Calculated properties

| Compound | Space group | Case | Method | Mean voltage of filling it with Li [V] | Capacity on filling it with Li [mAh/g] |
|---|---|---|---|---|---|
| aluminum chromium vanadium oxide (AlCrVO7) | P-1, #2 | element: Li | r2SCAN meta-GGA | 3.05 | 108 |